We ran HSE06 on substitutional molybdenum on the indium site (MoIn) in indium(III) antimonide-I (remark: this method missed its lab check) and found that its most positive thermodynamically stable charge state is 1 e and its lowest stable net charge is 0.00 e.

We ran ωB97M-V/C-PCM//B3LYP-D4 on the aqueous cleavage of the In-P bond of In(OH)2(H2O)-PH2 (a cluster model of InP) by acetic acid (3 further explicit waters, etchant at 1 mol/L, a path on which the metal first binds the new group) (remark: this method missed its lab check; in ωB97M-V/SMD it lies below a neighboring minimum, so is no barrier from that side; includes the metal's uptake of water; the metal may hold too few waters) and found that its G_rel of the 4th TS (In–P bond-breaking step, 25 °C, separated reactants as reference) is -12.1 kJ/mol.